Computed values

1. InAlO3 in Cc: PBEsol+D3(BJ) (remark: doubtful: it includes the strain energy of another functional's geometry) formation energy from the elements -2.24 eV/atom
2. Co4Ge4HfZr in Cmmm, No. 65: GGA-PBE formation energy from the elements -0.38 eV/atom
3. TiNbAlC in P-3m1, V substituting for Nb, 12.5% V: GGA-PBEsol lattice parameter a 3.051 Å, c lattice constant 13.72 Å, average distance from the dopant site to its 3 nearest neighbors 2.051 Å, relative change in volume per atom -1.177 %
4. GaPSZn in R3m, No. 160, (11-20) slab, 5.7 Å thin film: GGA-PBE E_vac − E_VBM 5.70 eV
5. AlGa in R-3m, No. 166, (10-10) slab, 5.0 Å thin film: GGA-PBE mean nearest-neighbour (NN) spacing 2.648 Å, film thickness measured between the outermost atomic centers 3.067 Å, closest atom–atom distance 2.587 Å
6. BaBiNbO6Sr in I-4, No. 82: GGA-PBEsol volume per atom 15.0 Å³/atom
7. HfSSe in P-3m1, No. 164, ultrathin sheet, 3 monolayers: HSE03 theoretical lowest direct band-gap energy E_dir 2.146 eV
8. Mg4SiGe3N8 in P1: GGA-PBEsol theoretical energy gap 3.31 eV